First-principles data

formula; system; functional; remark; upper bound on log10(k∞/s⁻¹) at 200 °C; upper bound on log10(k∞/s⁻¹) at 300 °C; upper bound on log10(k∞/s⁻¹) at 400 °C
gas-phase reaction Co(guan)3 → Co(guan)2 + guan; guan: N,N'-diisopropyl-2-dimethylamidoguanidinato; a collision-limit estimate on PBE0-D3(BJ); "not checked against measurements; the functionals disagree widely; a ground state's spin is unsure; at the collision or kT/h limit"; 13.0; 13.1; 13.1